Computed values

CdMg2S2Se [No. 160], at a pressure of 4 GPa by LDA => theoretical minimum direct band gap 1.496 eV
TlGaSSe [No. 186] by HSE06+D3(BJ) => B0 36 GPa
CaCu4Zn2 [I4/mmm] by HSE06 => mean atomic volume 15.4 Å3/atom
BSiPN4 [No. 146], biaxially strained by +4.5% in the (10-10) plane, cell otherwise fixed by r2SCAN+D4 => E_strained − E_unstrained 73.74 meV/atom, half-trace of the in-plane stress tensor (compression negative) 20.61 GPa